Simulation summary

compound; space group; theory; result
SrRhNpO6; P-31c, trigonal; DFT-r2SCAN; mean electron effective mass 30.00 m_e
Bi2PdAuO6; P21/c; DFT-r2SCAN; "elastic constant (C11) 148 GPa; elastic constant (C12) 109 GPa; elastic constant (C13) 59.6 GPa; elastic constant (C22) 158 GPa; elastic constant (C23) 83.8 GPa; elastic constant (C33) 92.1 GPa"
Ta5CrRu4; P4/mmm, tetragonal; DFT-r2SCAN; formation energy -0.3 eV/atom
Na3NpPu3S8; R-3m, rhombohedral; r2SCAN+rVV10; hole mass (in the ab plane) 7.6 m_e